{"compound": "orthorhombic Ru2AcB2", "space_group": "Fddd", "system": "(111) surface", "method": "RPBE", "adsorption energy of atomic hydrogen at the GGA-RPBE level [eV]": -0.74}
{"compound": "Ge, doped with 10^15.2 cm⁻³ Ga, grown at 425 °C", "method": "VASP (PBEsol with hybrid band edges)", "base-10 logarithm of the hole concentration per cm³": 15.20, "thermal ionisation energy of the acceptor [eV]": 0.00817, "log10 dopant solubility [cm^-3]": 20.16, "dopant supersaturation [eV]": -1.15}